Calculated properties

Calculations on Cs2PtSb2 in Cmcm with r²SCAN+rVV10 shifted to the HSE06 gap yield a long-wavelength limit of the optical refractive index n∞ of 3.03, an electronic contribution to the dielectric constant of 9.19, a 589 nm refractive index of 3.15, a long-wavelength Δn of 0.354, a birefringence at 589 nm of 1.159 and a direct-transition absorption onset at α = 1 × 10⁴ cm⁻¹ of 1.44 eV.